monoclinic Pd5Ge3 [C2/c] by r2SCAN => density ρ 10.05 g/cc, signed distance to the hull of all other phases (positive above) 83 meV per atom, E_coh 4.43 eV atom⁻¹, N(EF) 0.33 per eV per atom
rhombohedral ruthenium diboride [R-3m] by r2SCAN => density ρ 7.64 g/cc, signed distance to the hull of all other phases (positive above) 87 meV per atom, E_coh 6.45 eV atom⁻¹, N(EF) 0.51 per eV per atom; vs lab value: RuB2 (Pmmn): density = 7.567 g/cm³ (X-ray)
tetragonal ruthenium oxide [I4/m] by r2SCAN => density ρ 5.60 g/cc, signed distance to the hull of all other phases (positive above) 138 meV per atom, E_coh 5.05 eV atom⁻¹; vs lab value: RuO2 (P42/mnm): cohesive energy = 5.02 eV per atom (heats of formation); RuO2 (tetragonal, P42/mnm): density = 6970 kg/m³ (298 K)
monoclinic Cs2La2Ti3O10 [P21/c] by r2SCAN => density ρ 5.67 g/cc, E_coh 6.33 eV atom⁻¹
trigonal Tl31Ga(P2O7)8 [P3], no spin by r2SCAN => density ρ 7.41 g/cc, E_coh 4.49 eV atom⁻¹
trigonal IrPd3Sb4 [P-3m1] by r2SCAN => density ρ 10.17 g/cc, signed distance to the hull of all other phases (positive above) 55 meV per atom, E_coh 4.07 eV atom⁻¹, N(EF) 0.44 per eV per atom
cubic nickel monoxide by r2SCAN+U => density ρ 6.78 g/cc; vs lab value: density = 6.898 g/cm³ (bunsenite)
Sc12Co6In [Im-3] by r2SCAN => density ρ 4.60 g/cc, signed distance to the hull of all other phases (positive above) 47 meV per atom, E_coh 4.38 eV atom⁻¹, N(EF) 0.67 per eV per atom
orthorhombic OsIrAl3 [Cmcm] by revTPSS => density ρ 11.32 g/cc, N(EF) 0.05 per eV per atom
trigonal NaBi12AlTe21 [P3] by r2SCAN+rVV10 => density ρ 7.12 g/cc, E_coh 2.78 eV atom⁻¹, N(EF) 0.483 per eV per atom
rhombohedral Co3NiAlSi3 [R3] by r2SCAN => density ρ 6.61 g/cc, signed distance to the hull of all other phases (positive above) 26 meV per atom, E_coh 5.06 eV atom⁻¹, N(EF) 0.12 per eV per atom
CaPd2As2 [I4/mmm] by r2SCAN => density ρ 7.07 g/cc, signed distance to the hull of all other phases (positive above) 15 meV per atom, E_coh 4.00 eV atom⁻¹, N(EF) 0.35 per eV per atom